Calculated properties

Compound & System & Theory & Remark & ¹⁷O NMR quadrupolar coupling parameter C_Q [MHz] \\
\hline
non-crystalline InGaZnO$_{4}$ & O atom (bonded to 2 In, 1 Ga and 1 Zn; to 2 In and 1 Ga without the defect; 2.85 Å from the defect) at interstitial H (charge -1; as a hydroxyl; nearest metals In at 2.4 Å, Zn at 2.5 Å, Ga at 2.6 Å, Zn at 2.9 Å and In at 3.0 Å) & HSE06 on r2SCAN geometries & such values missed their lab check; a learned potential made the glass; the structure isn't a minimum in HSE06; it may ionize in a larger cell; metals trap two of the electrons, and in HSE06 such forms are almost never as stable as charge +1 & 4.03 \\